DFT results

compound; symmetry; system; theory; surface energy [J/m2]
Si3BC3P; P3m1; (11-20) surface plane; r2SCAN meta-GGA; 2.55
BaSi; Pnma; (001) surface plane; DFT (PBE); 0.63